Co7 Pd1 Pt4 in P-1, triclinic
functional: PET-OMat-S (machine-learned potential)
bulk modulus: 159 GPa

B1 In3 N8 Y4 in P3m1, trigonal
functional: DFT (r2SCAN)
hole mass (harmonic mean over directions): 4.187 m_e